DFT results

[DFT-PBEsol] YOs3B2 in P6/mmm, hexagonal: shear modulus = 137 GPa, Young's modulus = 352 GPa
[DFT-r2SCAN] Nd3AgSnS7 in P6_3, hexagonal, no spin: shear modulus = 27.3 GPa, Young's modulus = 71.3 GPa
[DFT-PBEsol] NaHo3Ni4B16 in I-4m2, tetragonal: shear modulus = 136 GPa, Young's modulus = 328 GPa
[DFT-r2SCAN] Cr3GeC in Cmcm, orthorhombic: shear modulus = 94.1 GPa, Young's modulus = 231 GPa